HSE predicts that a calcium substitutional on yttrium complexed with a nitrogen substitutional on oxygen in cubic Y2O3 (charge +2, spin 1, on the Y site with 6 O at a mean 2.28 Å, about C1 symmetry) has a spin population summed over all Ca atoms of 0.02 electrons, a spin population summed over all N atoms of 1.32 electrons, a spin population summed over all O atoms of 0.62 electrons and a spin population summed over all Y atoms of 0.04 electrons.